formula  theory  remark  result
single Pb atom on freestanding 1H-MoS2 monolayer with one S vacancy in the top S layer  rev-vdW-DF2 on r²SCAN+rVV10 geometries  the same calculation in r2SCAN+rVV10 missed its lab check  maximum binding energy over all sites, relative to the free atom (positive = bound) 3.27 eV; energy of the transition state for crossing the sheet, with the free atom as zero 4.36 eV; energy relative to an adatom on the pristine sheet at its deepest site -2.11 eV; transition-state energy of through-layer migration, adatom on the pristine layer as reference 5.53 eV
K single atom on defective free-standing 1H-MoS2 monolayer with one missing Mo atom  HSE06+rVV10 on r²SCAN+rVV10 geometries  the same calculation in r2SCAN+rVV10 missed its lab check  maximum binding energy over all sites, relative to the free atom (positive = bound) 3.69 eV; energy of the transition state for crossing the sheet, with the free atom as zero -1.28 eV; energy relative to an adatom on the pristine sheet at its deepest site -1.78 eV; transition-state energy of through-layer migration, adatom on the pristine layer as reference 0.63 eV
one Ru atom on free-standing monolayer 1H-MoS2 with a vacancy of one Mo and three of its S neighbours (cut from the upper face)  HSE06+rVV10 on r²SCAN+rVV10 geometries  the same calculation in r2SCAN+rVV10 missed its lab check  maximum binding energy over all sites, relative to the free atom (positive = bound) 6.81 eV; energy of the transition state for crossing the sheet, with the free atom as zero -6.05 eV; energy relative to an adatom on the pristine sheet at its deepest site -4.32 eV; transition-state energy of through-layer migration, adatom on the pristine layer as reference -3.56 eV
atomic silicon (one atom) on a pristine freestanding monolayer h-BN nanosheet  RPBE-D3(0) on r²SCAN+rVV10 geometries  barely checked against measurements  E_ads at the preferred site (vs. isolated atom, > 0 if bound) 0.66 eV
Pt on free-standing 1L h-BN with a single-ring hexavacancy  HSE06+rVV10 on r²SCAN+rVV10 geometries  the same calculation in r2SCAN+rVV10 missed its lab check  maximum binding energy over all sites, relative to the free atom (positive = bound) 6.95 eV; energy relative to an adatom on the pristine sheet at its deepest site -5.40 eV
single Hf atom on freestanding pristine monolayer MoSe2 in the 1H phase  HSE06+rVV10 on r²SCAN+rVV10 geometries  the same calculation in r2SCAN+rVV10 missed its lab check; a lower state that displaces an atom of the sheet isn't counted  maximum binding energy over all sites, relative to the free atom (positive = bound) 4.33 eV
single Re atom on freestanding pristine monolayer MoS2 in the 1H phase  rev-vdW-DF2 on r²SCAN+rVV10 geometries  the same calculation in r2SCAN+rVV10 missed its lab check; a second code binds it more weakly; a lower state that displaces an atom of the sheet isn't counted  maximum binding energy over all sites, relative to the free atom (positive = bound) 2.83 eV
single Rh adatom on a free-standing pristine 1T-TiS2 monolayer  r²SCAN+rVV10  this method missed its lab check  maximum binding energy over all sites, relative to the free atom (positive = bound) 4.60 eV; energy of the transition state for crossing the sheet, with the free atom as zero -2.91 eV; formation energy at the most stable site, referenced to bulk Rh 1.19 eV; ETS for penetration vs. bulk Rh 2.88 eV